When Au2Bi2O2SSe in No. 99 is calculated with r2SCAN, the m_e* is 0.25 m₀.
When RbNaS in No. 216 is calculated with PET-MAD-S 1.6 (machine-learned potential), the c11 is 37.36 GPa, the c12 is 12.75 GPa and the c44 is -1.61 GPa.
When GaAlNAs in P3m1 (at 6 GPa) is calculated with LDA+SOC, the atomic volume is 15.3 A^3/atom.
We ran HSE06 on BaCuO2 in Cmmm and found that its electronic DOS in a window of about ±0.4 eV centered on the Fermi energy is 0.149 states/eV per atom.